Within r²SCAN, Li4TaN3 (#73) is found to have a net spin moment of 0.00 μ_B/atom.

Within r2SCAN+rVV10, BiScSnO6 (#150) is found to have a ΔHf of -2.07 eV atom⁻¹.

orthorhombic osmium diboride (110) was studied in r2SCAN+rVV10, where its surface formation energy equals 2.46 J/m2.

Cu2GeSe2S (#44) was studied in r²SCAN, where its ΔHf equals -0.31 eV atom⁻¹.

Ti3Mo2Tc2 (11-20) (#166) was studied in r²SCAN, where its work function equals 4.60 eV.

Within r²SCAN, Al4V7O16 (#166) is found to have a G-modulus of 79 GPa and an elastic modulus of 208 GPa.

Within r2SCAN+rVV10, Cu2Ga3 (#123) is found to have a ΔHf of -0.05 eV atom⁻¹.

Within r²SCAN, KMgMnAs2 (#119) is found to have a net spin moment of 0.80 μ_B/atom.

Be4B6O13 (I-43m) was studied in r2SCANh, where its net spin moment equals 0.00 μ_B/atom.

The (012) surface plane of strontium zincate (SrZnO2) (#62) was studied in r2SCAN+rVV10, where its surface formation energy equals 1.30 J/m2.

Within r2SCAN+rVV10, Ba3Sr3Bi2N2 (#194) is found to have a G-modulus of 32 GPa and an elastic modulus of 75 GPa.

The (001) surface of CuNiTe (P4/nmm) was studied in the study of adsorption in HSE06+D4 (starting from r2SCAN's structures), where its ΔE_ads of H (HSE06-D4) equals 0.74 eV, its CO adsorption energy (HSE06+D4) equals -0.88 eV and its HSE06-D4 adsorption energy of H relative to that of CO equals 1.62 eV.